1. 4H-SiC, B atom occupying a Si lattice site neighboring a vanadium atom occupying a Si lattice site, 4H polytype, charge -1, spin 1/2, on the hexagonal site of Si and the quasi-cubic site of Si, about C1 symmetry, nucleus: Si with 4 C at 1.88 to 1.90 Å, 3.01 Å from the atom with the most spin: PBEsol on HSE06 geometries Voronoi spin population of the atom 0.007 electrons
2. zincblende CdTe (F-43m, #216), Mo interstitial: r2SCAN+rVV10 with HSE06 band edges (remark: a lower state may be missing; a charge may not be stable; a further charge may be stable) highest stable charge q 3 e